Computed values

| Formula | System | Theory | Remark | E(0/-1) − E_V, with E_V of amorphous Si3N4 [eV] |
|---|---|---|---|---|
| N_O close to the SiO2–Si3N4 interface | 1.4 Å into the amorphous SiO2 from interface 2, at a site bonded to 2 Si | r2SCAN | one site in one model; the same calculation in HSE06 missed its lab check | 0.65 |